DFT results

According to a fit to the RPA's screening (on r2SCAN's bands), MgSiO3 (magnesium metasilicate) (Pbcn) has an inverse range of the screening of 1.43 Å⁻¹.

At the a fit to the RPA's screening (on r2SCAN's bands) level, LaF3 (Pnma) shows an inverse range of the screening of 1.44 Å⁻¹.

According to a fit to the RPA's screening (on r2SCAN's bands), Y2SbS3 (P-3m1) has an inverse range of the screening of 1.21 Å⁻¹.

According to a fit to the RPA's screening (on r2SCAN's bands), Cs4WS5 (P21/m) has an inverse range of the screening of 1.13 Å⁻¹.